(101)-oriented tetragonal SnAg₃Ge₄P₆ surface (space group I-42m) by r²SCAN (remark: may be polar) → surface formation energy 0.88 J/m²
(10-1)-oriented triclinic Ga₁₅V₄₈BC₁₅N surface (space group P1) by r²SCAN → surface formation energy 2.26 J/m²
(0001)-oriented trigonal ZnPt₈ surface (space group P-3m1) by r²SCAN → surface formation energy 1.48 J/m²
CoRuSiP (space group Pmn21), (011) surface, no spin by r²SCAN → surface formation energy 2.08 J/m²
(001)-oriented orthorhombic RuNiZr₂Si₂ surface (space group Pmc2₁), non-spin-polarized by r²SCAN → surface formation energy 2.29 J/m²
BiAsO3 (space group P212121), (011) surface by r²SCAN → surface formation energy 0.34 J/m²
(110)-oriented monoclinic Cu₄GeSiS₆ surface (space group Pc) by r²SCAN → surface formation energy 0.42 J/m²
monoclinic Ga2S3 (space group Cc), (10-1) surface by r²SCAN → surface formation energy 0.50 J/m²
(01-11)-oriented trigonal CoMnAs₂ surface (space group P-3m1) by r²SCAN → surface formation energy 1.02 J/m²
(010)-oriented monoclinic Zr₅Sc₃Li₂N₉ surface (space group Pm) by r²SCAN → surface formation energy 1.31 J/m²
(114)-oriented tetragonal TlTe₂ surface (space group I4/mcm) by r²SCAN → surface formation energy 0.17 J/m²
(10-1)-oriented monoclinic Ru₂HfCrLa₄O₁₂ surface (space group P2₁/c) by r²SCAN → surface formation energy 1.48 J/m²
MoTeSe (space group P-6m2), (11-28) surface by r2SCAN+rVV10 (remark: perhaps lowered by a distortion) → surface formation energy 1.01 J/m²
(11-1)-oriented triclinic Cd₃Na₁₄Sb₄O₂₀ surface (space group P-1), terminated at a different atomic plane by r²SCAN (remark: may be polar) → surface formation energy 0.69 J/m²
YNiSi3 (space group Cmmm), (131) surface, no spin by r²SCAN → surface formation energy 1.39 J/m²
(01-11)-oriented trigonal BeCu₇Sc₄ surface (space group P-3m1) by r²SCAN → surface formation energy 1.65 J/m²
SiSe2 (space group I-43m), (100) surface by r²SCAN → surface formation energy 0.41 J/m²
LiMgZnAlS4 (space group Pc), (001) surface by r²SCAN → surface formation energy 0.61 J/m²
(10-10)-oriented hexagonal AlSc₄N₃ surface (space group P6₃/mmc) by r²SCAN → surface formation energy 1.44 J/m²
(201)-oriented cubic K₃SbSe₃ surface (space group P2₁3) by r2SCAN+rVV10 → surface formation energy 0.34 J/m²
(131)-oriented monoclinic ZrBeI₆ surface (space group Cm) by r²SCAN → surface formation energy 0.08 J/m²
(311)-oriented cubic Laves phase Zn₂Zr surface by r²SCAN → surface formation energy 1.70 J/m²
(100)-oriented orthorhombic Sn₃ZrO₈ surface (space group Pmmm) by r²SCAN → surface formation energy 1.34 J/m²
(131)-oriented orthorhombic CrB surface (space group Cmcm) by r²SCAN → surface formation energy 3.24 J/m²
AlTaN2 (space group P63/mmc), (10-12) surface by r²SCAN → surface formation energy 2.77 J/m²
CsBiO2 (space group R-3), (10-11) surface by r2SCAN+rVV10 (remark: perhaps lowered by a distortion) → surface formation energy 0.26 J/m²
Gd5Rh11 (space group P3m1), (10-11) surface by r²SCAN → surface formation energy 1.73 J/m²
(20-1)-oriented monoclinic Sc₂GdCs₃O₆ surface (space group C2/m) by r²SCAN → surface formation energy 0.23 J/m²
(115)-oriented orthorhombic Cr₂B surface by r²SCAN → surface formation energy 3.39 J/m²
(110)-oriented triclinic Sn₂₃Sr₇Sb₂O₃₂ surface (space group P1) by r²SCAN → surface formation energy 0.32 J/m²
(110)-oriented tetragonal TiBe₈Zn₈Ge₁₅N₃₂ surface (space group P-4) by r²SCAN → surface formation energy 2.02 J/m²
(10-14)-oriented rhombohedral TaBiCaSrO₆ surface (space group R3) by r²SCAN → surface formation energy 0.97 J/m²